Simulation summary

rev-vdW-DF2 run on surface reaction CH3OH* + F* ⟶ CH3O* + HF* on the Mo(110) slab finished: O–H distance in the transition state, breaking bond = 1.91 angstrom, H-F bond length in the transition state (forming bond) = 0.96 angstrom, transition-state imaginary-mode wavenumber with immobile slab atoms, sign dropped = 284 1/cm, net QTAIM charge on the adsorbate in the transition state = -0.71 e, zero-point energy correction to the forward activation energy = -0.07 eV
rev-vdW-DF2 run on acac(ads) + H2O(ads) → Hacac(ads) + OH(ads) on Rh(211), Hacac: acetylacetone (enol), acac: acetylacetonate finished: O–H distance in the transition state, breaking bond = 1.29 angstrom, O-H bond length in the transition state (forming bond) = 1.15 angstrom, transition-state imaginary-mode wavenumber with immobile slab atoms, sign dropped = 407 1/cm, net QTAIM charge on the adsorbate in the transition state = -0.50 e, zero-point energy correction to the forward activation energy = -0.06 eV
rev-vdW-DF2 run on reaction OH* → H* + O* on Si-terminated tetragonal MoSi2(112) precovered with 7.3 O per nm², 1.24 nm² surface supercell (remark: the layer has a lower arrangement that the search missed; the surface itself rearranges; counts from the reactant's rearranged layer; may include a further rebuilding of the surface) finished: O–H distance in the transition state, breaking bond = 1.30 angstrom, transition-state imaginary-mode wavenumber with immobile slab atoms, sign dropped = 1381 1/cm, net QTAIM charge on the adsorbate in the transition state = -1.28 e, zero-point energy correction to the forward activation energy = -0.19 eV
rev-vdW-DF2 run on the reaction RuO3(OH)* → RuO4* + H* on Ru(0001) finished: O–H distance in the transition state, breaking bond = 1.47 angstrom, transition-state imaginary-mode wavenumber with immobile slab atoms, sign dropped = 1187 1/cm, net QTAIM charge on the adsorbate in the transition state = -2.24 e, zero-point energy correction to the forward activation energy = -0.19 eV
rev-vdW-DF2 run on WO(OH)* dissociation to WO2* + H* at the (110) surface of tungsten finished: O–H distance in the transition state, breaking bond = 1.30 angstrom, transition-state imaginary-mode wavenumber with immobile slab atoms, sign dropped = 1481 1/cm, net QTAIM charge on the adsorbate in the transition state = -1.05 e, zero-point energy correction to the forward activation energy = -0.17 eV
rev-vdW-DF2 run on reaction dmap* + H2O* → Hdmap* + OH* on Ni(111), Hdmap: 1-dimethylamino-2-propanol, dmap: 1-dimethylamino-2-propoxide finished: O–H distance in the transition state, breaking bond = 1.38 angstrom, O-H bond length in the transition state (forming bond) = 1.08 angstrom, transition-state imaginary-mode wavenumber with immobile slab atoms, sign dropped = 53 1/cm, net QTAIM charge on the adsorbate in the transition state = -0.50 e, zero-point energy correction to the forward activation energy = -0.05 eV
rev-vdW-DF2 run on reaction of adsorbed N,N'-dimethylacetamidinate with adsorbed H2O to give adsorbed N,N'-dimethylacetamidine and adsorbed OH on Cu(111), HMe-amd: N,N'-dimethylacetamidine, Me-amd: N,N'-dimethylacetamidinate finished: O–H distance in the transition state, breaking bond = 1.14 angstrom, N-H bond length in the transition state (forming bond) = 1.37 angstrom, transition-state imaginary-mode wavenumber with immobile slab atoms, sign dropped = 373 1/cm, net QTAIM charge on the adsorbate in the transition state = -0.54 e, zero-point energy correction to the forward activation energy = -0.07 eV
rev-vdW-DF2 run on the reaction Hacac* → acac* + H* on Pt(111), Hacac: acetylacetone (enol), acac: acetylacetonate finished: O–H distance in the transition state, breaking bond = 1.31 angstrom, transition-state imaginary-mode wavenumber with immobile slab atoms, sign dropped = 686 1/cm, net QTAIM charge on the adsorbate in the transition state = 0.16 e, zero-point energy correction to the forward activation energy = -0.19 eV
rev-vdW-DF2 run on *H2O + *O → 2 *OH over NiSi(111) (Ni/Si-terminated) finished: O–H distance in the transition state, breaking bond = 1.14 angstrom, H-O bond length in the transition state (forming bond) = 1.34 angstrom, transition-state imaginary-mode wavenumber with immobile slab atoms, sign dropped = 367 1/cm, net QTAIM charge on the adsorbate in the transition state = -1.66 e